Computed values

Q: What does r2SCAN+rVV10 with HSE06 band edges give for Pnnm CuSe2(010) on R-3c Al6Ge5(10-11) (remark: this method failed a lab check: a barrier's change between two metals on one substrate)?
A: The electron Schottky barrier is 0.75 eV and the hole Schottky barrier is 0.06 eV.

Q: What does r2SCAN with hybrid band edges give for tungsten disulfide monolayer with an a-HfO1.71N0.19 overlayer (remark: a learned potential made the glass; this method failed its lab check)?
A: The electron barrier height is 1.936 eV and the hole barrier height is 1.269 eV.

Q: What does r2SCAN+rVV10 with HSE06 band edges give for the trinickel silicide (111)/yttrium oxyfluoride (0001) contact (remark: this method failed a lab check: a barrier's change between two metals on one substrate)?
A: The electron Schottky barrier is 3.27 eV and the hole Schottky barrier is 3.39 eV.

Task: estimate the r2SCAN+rVV10 with HSE06 band edges result for the scandium trialuminide (100)/orthorhombic barium titanate (100) contact (remark: this method failed a lab check: a barrier's change between two metals on one substrate).
Answer: electron Schottky barrier 0.35 eV and hole Schottky barrier 3.16 eV

Q: What does r2SCAN+rVV10 with HSE06 band edges give for the titanium disilicide (010) [Cmcm]/Zr3GeO8(001) contact (remark: this method failed a lab check: a barrier's change between two metals on one substrate)?
A: The electron Schottky barrier is 0.91 eV and the hole Schottky barrier is 4.80 eV.

Q: What does r2SCAN with HSE06 band edges give for Cd on AlAs(110) (remark: this method failed a lab check: a barrier's change between two contacts on one III–V crystal; this method failed a lab check: a barrier's change between two nitrides or other such compounds on Si or Ge)?
A: The electron Schottky barrier is 1.15 eV and the hole Schottky barrier is 0.84 eV.

Q: What does r2SCAN+rVV10 with HSE06 band edges give for the fcc cobalt(110)/Sr2PdO3(001) contact (remark: this method failed a lab check: a barrier's change between two metals on one substrate)?
A: The electron Schottky barrier is 0.42 eV and the hole Schottky barrier is 1.61 eV.

Q: What does r2SCAN with HSE06 band edges give for ScNi on 3C-SiC(100) (remark: this method failed its lab check)?
A: The electron Schottky barrier is 0.56 eV and the hole Schottky barrier is 1.66 eV.

Q: What does r2SCAN with HSE06 band edges give for Fe5Si3 on silicon(100)?
A: The electron Schottky barrier is 0.55 eV and the hole Schottky barrier is 0.57 eV.

Q: What does r2SCAN+rVV10 with HSE06 band edges give for the platinum manganese (110)/aluminum phosphide (110) contact (remark: this method failed a lab check: a barrier's change between two metals on one substrate)?
A: The electron Schottky barrier is 0.82 eV and the hole Schottky barrier is 1.44 eV.

Task: estimate the r2SCAN with HSE06 band edges result for Nb3Te on Si(110) (remark: this method failed its lab check).
Answer: electron Schottky barrier 0.51 eV and hole Schottky barrier 0.60 eV

Q: What does r2SCAN with HSE06 band edges give for TaGe2 on CdS(000-1) (remark: this method failed a lab check: a barrier's change between two contacts on one III–V crystal; this method failed a lab check: a barrier's change between two nitrides or other such compounds on Si or Ge)?
A: The electron Schottky barrier is 0.12 eV and the hole Schottky barrier is 2.04 eV.